First-principles data

Within r2SCAN+D3(BJ), In substituting for Cu (site 1 of 2) in Cu2ZnSnO4 (Pmm2) (1 in 8) is found to have a substitutional energy of -1.5 eV. Within HSE, Se substituting for S (next to 1 Cd and 3 Hg) in MgCdHg3S5 (R3m) (1 in 20) is found to have a substitutional energy of 0.0 eV. Within PET-OMat-S (machine-learned potential), a Hf-for-Nb substitution (14-fold site) in orthorhombic Nb3GaC (#63) (substitution level 1/18) is found to have a substitutional energy of -0.4 eV. Within PET-OMAD-S (machine-learned potential), Cd substituting for Al (3-fold site) in YAl3C3 (P63/mmc) (1 in 24) is found to have a substitutional energy of 3.6 eV. Within LDA, a Pd-for-Si substitution in B20 NiSi (#198) (substitution level 1/16) (remark: doubtful: it includes the strain energy of another functional's geometry) is found to have a substitutional energy of -1.4 eV. Within SevenNet-0 (machine-learned potential), a Pd-for-Ni substitution (next to 4 Co, 2 Fe, 2 Mn and 4 Ni) in tetragonal MnFeCo2Ni4 (#115) (substitution level 1/16) is found to have a substitutional energy of 0.4 eV. An Al-for-Ga substitution in tetragonal TiIr2Ga (#123) (substitution level 1/8) was studied in GGA-PBEsol, where its substitutional energy equals -0.8 eV. Within PET-OMat-S (machine-learned potential), S substituting for Te (3-fold site) in Fe3Te4 (R-3) (1 in 16) is found to have a substitutional energy of -0.6 eV. A Bi-for-Sn substitution (4-fold site) in rhombohedral Sn2GeSi3N8 (#160) (substitution level 1/4) was studied in MACE-MPA-0 (machine-learned potential), where its substitutional energy equals 2.2 eV. A Sr-for-La substitution (7-fold site) in rhombohedral La4Ni3Pb4 (#146) (substitution level 1/12) was studied in GGA-PBEsol, where its substitutional energy equals 0.3 eV. Within GGA-PBEsol, an As-for-Si substitution (8-fold site) in rhombohedral ScRh3Si7 (#167) (substitution level 1/28) is found to have a substitutional energy of 1.0 eV. Within r2SCAN+SOC, Bi substituting for Ta in CuAl2-type Ta2Ni (I4/mcm) (1 in 16) is found to have a substitutional energy of 1.9 eV.